Simulation summary

Task: estimate the r²SCAN result for KAgCO3 (Pcca).
Answer: lattice parameter along the a axis 5.685 Å, b lattice parameter 10.30 Å and length of lattice vector c 5.875 Å

Q: What does LDA give for a neutral As vacancy (next to 2 Cd and 2 Zn) in CsCdZn3As3 (Pmm2) (32-atom cell) (remark: doubtful)?
A: The total spin moment m_s of the cell is 0.000 Bohr magnetons and the max. atomic spin moment m_s is 0.000 Bohr magnetons.

Task: estimate the r²SCAN result for the IrO4Sr (001) surface (C2/c, #15) (5.1 Å slab).
Answer: mean NN distance 1.943 Å, z_max − z_min of the slab's atomic positions 4.499 Å and shortest nearest-neighbor distance 1.778 Å

Task: estimate the HSE06 result for the CaLa5Mg4 (110) surface (P4/mmm, #123) (11.1 Å slab).
Answer: electron work function 3.01 eV

Task: estimate the PBEsol result for Sn3Sb4 (P-43m).
Answer: lattice parameter along the a axis 6.165 Å

Task: estimate the SevenNet-0 (machine-learned potential) result for a neutral Cu_i center in ordered Sn0.5Ge0.5 (P-6m2, #187) (36-atom cell, Ge-rich growth conditions).
Answer: E_form 0.77 eV

Q: What does HISS+SOC give for a (110)-oriented film of PPtRu (around 8 Å in thickness)?
A: The electron work function is 4.91 eV.

Q: What does PET-OMat-S (machine-learned potential) give for MgSc4Y (P4/mmm, #123)?
A: The Hill shear modulus is 20.20 GPa, the polycrystalline Young's modulus (Hill) is 52.82 GPa, the elastic stiffness coefficient c11 is 76.86 GPa, the elastic stiffness coefficient c12 is 21.36 GPa, the elastic stiffness coefficient c13 is 40.27 GPa and the elastic stiffness coefficient c33 is 54.06 GPa.